| Crystal | System | Theory | Remark | s-projected atomic spin population (PAW sphere) [electrons] | l = 1 projected spin population in the atom's PAW augmentation sphere [electrons] | l = 2 spin population in the atom's PAW augmentation sphere [electrons] |
|---|---|---|---|---|---|---|
| InGaZnO4 (amorphous, low density, 4.75 g/cm³) | In atom (neighbours O at 2.08, 2.08, 2.13, 2.15 and 2.52 Å; nearest metal Ga at 3.14 Å; 2.33 Å from the defect) at an O vacancy (charge +1; the missing O was bonded to 2 In and 1 Ga; nearest metals Ga at 1.7 Å, In at 2.3 Å, In at 2.3 Å, Ga at 3.3 Å and Zn at 3.3 Å) | DFT (r2SCAN) | a learned potential made the glass; this form is never the stable one in HSE06 | 0.012 | 0.003 | 0.001 |